{"compound": "TaSi4C5", "space_group": "P3m1, No. 156", "system": "Bi on the Ta site, 1 of 4 replaced", "method": "DFT-PBEsol", "energy of substitution [eV]": 4.0}